compound, case, theory, remark, energy above the phase-separated mixture of 0.25 rutile TiO2 and 0.75 rutile SnO2 [meV per formula unit]
a (100) superlattice of rutile TiO2 and SnO2, "1 and 3 cation planes in turn, stress-free", DFT-LDA, not checked against measurements, 49.0